| formula | symmetry | case | method | vacuum work function [eV] |
|---|---|---|---|---|
| PPd6Sb2(10-10) slab | P-62m, no. 189 | 18.0 Å thin film | HSEsol | 4.76 |
| YSc2Cu | Cmcm | (110) surface, 8.5 Å film | hybrid DFT (HSE06) | 3.39 |
| AsNaTe2Zr2(11-20) slab | R-3m, no. 166 | 7.9 Å thin film | DFT (PBEsol) | 4.12 |
| Al6CuPt3(11-20) slab | P3m1, no. 156 | 8.4 Å thin film | DFT-LDA | 4.90 |
| Ba5Mg(100) slab | C2/m, no. 12 | 13.6 Å thin film | hybrid DFT (HSE06) | 2.39 |
| CoSiTi(010) slab | P21/m, no. 11 | 5.5 Å thin film | DFT (r2SCAN) | 4.54 |
| Fe5Si(10-10) slab | P-3m1, no. 164 | 6.8 Å thin film | EV93 | 3.71 |
| Ag2Mg4Sr(001) slab | P42/mnm, no. 136 | 6.8 Å thin film | vdW-DF-C09 | 2.84 |
| GeNbNi(001) slab | I4/mmm, no. 139 | 12.9 Å thin film | hybrid DFT (HSE06) | 3.23 |
| Al5S8(001) slab | F-43m, no. 216 | 4.9 Å thin film | r2SCAN+D3(BJ)-ATM | 6.39 |
| Ru4FeGa5 | P4/mmm | (101) surface, 11.7 Å film | DFT (PBEsol) | 4.17 |
| TiRh2 | - | (010) film, about 8 Å thick, with Ni for the outermost Rh | hybrid DFT (HSE06) | 4.05 |
| NbNi2(10-10) slab | P63/mmc, no. 194 | 8.2 Å thin film | HSE03 | 4.18 |
| Al2MoTi3(10-10) slab | P-3m1, no. 164 | 7.7 Å thin film | r2SCAN+rVV10+SOC | 4.03 |
| Ti3Au5 | P4/mmm | (110) surface, 12.0 Å film | DFT (PBEsol) | 4.64 |
| Ag2BBaSe4(100) slab | I-42m, no. 121 | 6.8 Å thin film | DFT (PBEsol) | 5.10 |
| Ag2AlGaY(100) slab | P4/nmm, no. 129 | 6.2 Å thin film | DFT (PBEsol) | 4.01 |
| Sc2Se(100) slab | Pnma, no. 62 | 7.2 Å thin film | DFT (PBEsol) | 3.50 |
| TiPdSi | Pnma | (001) surface, 7.4 Å film | DFT (r2SCAN) | 3.96 |
| Pd5Au | C2/m | (100) surface, 9.0 Å film | MVS | 5.19 |
| Ga2Ge4Ir4Sr | - | (001)-cut slab, roughly 9 angstroms thick, using the ordered phase's crystallographic axes, outermost germanium atoms replaced by lead | optB88-vdW | 4.31 |
| CIrV2(11-20) slab | R3m, no. 160 | 4.2 Å thin film | DFT (PBEsol) | 4.51 |
| GaIr2W(110) slab | P4/mmm, no. 123 | 4.0 Å thin film | DFT (r2SCAN) | 4.88 |
| AsLaRh2Sb(100) slab | P4/nmm, no. 129 | 4.4 Å thin film | DFT (r2SCAN) | 3.87 |